At the r2SCAN level, Sc2CoGa8 (P4/mmm) shows a root-mean-square Fermi velocity of 7.06 10⁵ m/s, a plasma frequency along a of 5.48 eV, a plasma frequency along b of 5.48 eV and a plasma frequency along c of 3.55 eV.